[r2SCAN meta-GGA] ZrMgO3 (R3c): theoretical minimum vertical gap between the valence and conduction bands = 5.31 eV
[r2SCAN meta-GGA] Zr3PbO8 (I-42m): theoretical minimum vertical gap between the valence and conduction bands = 2.71 eV, theoretical E_gap with SO coupling = 2.69 eV
[r2SCAN meta-GGA] TaTmSr2O6 (P21/c) (remark: 4f levels left out): theoretical minimum vertical gap between the valence and conduction bands = 4.50 eV, theoretical E_gap with SO coupling = 4.36 eV, theoretical direct gap E_g,dir with spin-orbit coupling included = 4.39 eV
[r2SCAN+rVV10] NbTl3Se4 (Pmn21): theoretical minimum vertical gap between the valence and conduction bands = 1.65 eV, theoretical E_gap with SO coupling = 1.47 eV
[r2SCAN+rVV10] Sr5TeSe4 (I4/m): theoretical minimum vertical gap between the valence and conduction bands = 2.77 eV, theoretical E_gap with SO coupling = 2.27 eV
[r2SCAN meta-GGA] FeAgS2 (I-42d): theoretical minimum vertical gap between the valence and conduction bands = 1.13 eV
[r2SCAN meta-GGA] LaSr2SbO6 (P21/c): theoretical minimum vertical gap between the valence and conduction bands = 4.65 eV, theoretical E_gap with SO coupling = 4.49 eV
[r2SCAN+rVV10] AlInCu2Te4 (I-42m): theoretical minimum vertical gap between the valence and conduction bands = 0.66 eV, theoretical E_gap with SO coupling = 0.49 eV
[r2SCAN+U+rVV10] Rh2NiF12 (P-1): theoretical minimum vertical gap between the valence and conduction bands = 0.40 eV
[r2SCAN+U+rVV10] AlMnBr5 (C2/c): theoretical minimum vertical gap between the valence and conduction bands = 3.68 eV
[r2SCAN meta-GGA] WMg2O5 (Cmcm): theoretical minimum vertical gap between the valence and conduction bands = 3.20 eV, theoretical E_gap with SO coupling = 2.82 eV
[r2SCAN meta-GGA] Mo2NdTlO8 (P4/nnc) (remark: 4f levels left out): theoretical minimum vertical gap between the valence and conduction bands = 3.82 eV, theoretical E_gap with SO coupling = 3.75 eV, theoretical direct gap E_g,dir with spin-orbit coupling included = 3.77 eV